Mn5Fe5Si6 (Amm2, No. 38)
functional: r2SCAN meta-GGA
net moment: 1.52 μB per atom

Tl2YSb4O12Cl (R-3, No. 148)
functional: HSE06 hybrid DFT
computed least direct gap: 2.70 eV

CuCrO4 (Cmcm)
functional: r2SCAN+U+rVV10
energy of formation: -1.34 eV per atom

Cr3Si-type Mo3Sn(100) slab, slab: large
functional: RPBE
adsorption energy of H by RPBE: -0.73 eV
adsorption energy of N by RPBE: -1.19 eV
adsorption energy of H less that of N by RPBE: 0.45 eV

BaZn(PO4)F (Cc, No. 9)
functional: r2SCAN meta-GGA
net moment: 0.00 μB per atom

ScRhTe (F-43m)
functional: HSE06 hybrid DFT
computed band gap: 1.07 eV

MoCd8As15 (P1)
functional: HSE06 hybrid DFT
computed band gap: 0.72 eV

La3Bi2Se (P-3m1, No. 164)
functional: r2SCAN+rVV10
net moment: 0.00 μB per atom

NaAg2SbO4 (P4122, No. 91)
functional: r2SCAN meta-GGA
shear modulus: 32 GPa
Young's modulus: 85 GPa

Ti17N18 (P3m1, No. 156)
functional: r2SCAN+rVV10
shear modulus: 188 GPa
Young's modulus: 465 GPa

Sc4InN5(001) slab (I4/m, No. 87)
functional: r2SCAN meta-GGA
surface energy: 1.26 J/m²

Co9Ge(010) slab (Cmmm, No. 65)
functional: RPBE
adsorption energy of N by RPBE: -0.63 eV
adsorption energy of O by RPBE: -0.22 eV
adsorption energy of N less that of O by RPBE: -0.41 eV

TbFe4P12 (Im-3), (110) surface, no spin
functional: r2SCAN meta-GGA
surface energy: 1.64 J/m²

LaScCCl2 (P21/m, No. 11)
functional: r2SCAN meta-GGA
bulk modulus: 26 GPa

D024 ZrPd3 (P63/mmc, No. 194)
functional: r2SCAN meta-GGA
net moment: 0.00 μB per atom

MgSiP2 (Pna21, No. 33)
functional: a search for surface states (r2SCAN)
remark: may differ on a face or cut of like energy
computed reach of empty surface states into the gap: 0.31 eV
computed reach of filled surface states into the gap: 0.00 eV
computed part of the gap that surface states fill: 0.31 eV

Sr3Zr2O7 (I4/mmm, No. 139)
functional: HSE06 hybrid DFT
computed least direct gap: 5.03 eV
computed band gap with spin-orbit coupling: 4.75 eV

Ti4Ta2Sn3C4 (P-6m2, No. 187)
functional: r2SCAN meta-GGA
net moment: 0.00 μB per atom

CaFe4(AsO4)2(SO4)4 (P-1, No. 2)
functional: r2SCAN+rVV10
density: 3.45 g/cm³
energy above competing phases: 29 meV/atom
cohesive energy: 4.77 eV/atom

SrCaCuScO3S (P4/nmm), (101) surface
functional: r2SCAN meta-GGA
surface energy: 0.87 J/m²

ZrW2O6 (P21/c)
functional: r2SCAN meta-GGA
net moment: 0.00 μB per atom

AcO (R-3m), (01-12) surface
functional: r2SCAN+rVV10
surface energy: 0.79 J/m²

Mg27Cd8SnTe36(111) slab (P-4m2, No. 115)
functional: r2SCAN meta-GGA
surface energy: 0.42 J/m²

Cu3TiO4(11-1) slab (P2/m, No. 10)
functional: r2SCAN+U+rVV10
surface energy: 0.88 J/m²

Mn2ScNbO6 (R3, No. 146)
functional: r2SCAN+U
computed least direct gap: 2.78 eV

CdHfO3(0001) slab (R-3, No. 148)
functional: the study of adsorption in HSE06 (starting from r2SCAN's structures)
adsorption energy of F by HSE06: 2.36 eV

Cu11O3 (Cmme, No. 67)
functional: r2SCAN meta-GGA
volume: 12.2 Å³ per atom

Sr2ZnIrO6 (P21/c, No. 14)
functional: HSE06 hybrid DFT
computed band gap: 1.77 eV

LiPd2Al(110) slab (Fm-3m, No. 225), sites: 2
functional: RPA, on RPBE's structures
adsorption energy of CO in the RPA: -0.73 eV

RbNbW2O9 (Cmm2, No. 35)
functional: r2SCAN meta-GGA
net moment: 0.00 μB per atom

Pa4Tc7Ge6 (Im-3m)
functional: DFT (PBEsol)
volume: 16.9 Å³ per atom

Bi2Ti4O11 (C2/c)
functional: r2SCAN+rVV10
density: 6.32 g/cm³
energy above competing phases: -1 meV/atom
cohesive energy: 6.11 eV/atom
experiment: density 6.1 g/cm³ (single crystal, pycnometric)